DFT results

| Compound | Space group | Case | Method | Theoretical band gap [eV] | measured |
|---|---|---|---|---|---|
| SnO2 | P-3m1 | two-dimensional (2D) nanosheet, 1 layer | PBE+rVV10L | 2.59 | bulk SnO2 (tetragonal): band gap 3.6 eV (bulk value) |
| ScGaN2 | P3m1 | - | AM05 | 2.24 | - |
| Mg3ZnS4 | Cm | - | HSE06@PBE | 3.97 | - |
| ZrTaMoWSi8 | P2 | - | DFT (PBEsol) | 0.00 | - |